DFT results

ε-Bi2O3 (space group Pccn) by HSE06 → theoretical lowest direct bandgap 3.27 eV; vs measured: Bi2O3 (β, tetragonal, P-421c): band gap = 2.58 eV
LiBaTeI (space group P-3m1) by r²SCAN+rVV10, without spin-orbit coupling, averaged at 300 K, over all directions → mean hole effective mass m_h* 2.01 m_0
KMo2O4F5 (space group Pnma) by HSE06+D3 → theoretical lowest direct bandgap 4.70 eV, theoretical band gap with SOC 4.70 eV, calculated density 3.68 g/cm³, energy above the convex hull of competing phases 5 meV per atom
Na3ScCl6 (space group P6_3/mcm) by r²SCAN+rVV10 → E_ST (hole) 1.02 eV, hole polaron level depth (ε_pol − E_VBM) 2.78 eV